Calculated properties

With AM05, we obtain for monoclinic Pt2Co (C2/m) a magnetic moment per atom of 0.9 μB per atom. With HSE06 hybrid DFT, we obtain for tetragonal NiPd2Sc3 (P4/mmm) (-1% strain applied along the [110] axis) an average volume per atom of 17 A^3/atom. With rVV10, we obtain for monoclinic ordered In0.5Al0.5S (Cm) a bulk modulus K of 25 GPa. Calculations on In2Ga3As4Sb (R3m) (-1% biaxial strain in the (0001) plane) with SG4 yield a calculated Eg of 0.0 eV.